Compound & Symmetry & Theory & Result \\
\hline
KPuCl6 & C2/m & r2SCAN+rVV10 & K 3p orbital occupancy per atom 6.0; band center ε_3p − E$_{VBM}$ of occupied K states -11.89 eV; Pu 6d orbital occupancy per atom 2.4; Pu 5f orbital occupancy per atom 4.9; band center ε_5f − E$_{VBM}$ of occupied Pu states -1.15 eV; Cl 3p orbital occupancy per atom 5.2 \\
PdSr$_2$O$_3$ & Immm, No. 71 & r2SCAN meta-GGA & Pd 4d orbital occupancy per atom 8.6; band center ε_4d − E$_{VBM}$ of occupied Pd states -2.66 eV; O 2p orbital occupancy per atom 5.2; band center ε_2p − E$_{VBM}$ of occupied O states -2.75 eV \\
MgCoAl4 & Pmma & r2SCAN meta-GGA & Co 3d orbital occupancy per atom 8.2; E$_F$-referenced center of mass of the occupied Co 3d partial DOS -1.88 eV; Al 3p orbital occupancy per atom 2.4; E$_F$-referenced center of mass of the occupied Al 3p partial DOS -3.70 eV \\
Al$_3$Ni$_5$ & Pbam, No. 55 & r2SCAN meta-GGA & Ni 3d orbital occupancy per atom 8.9; E$_F$-referenced center of mass of the occupied Ni 3d partial DOS -2.27 eV; Al 3p orbital occupancy per atom 2.4; E$_F$-referenced center of mass of the occupied Al 3p partial DOS -4.52 eV \\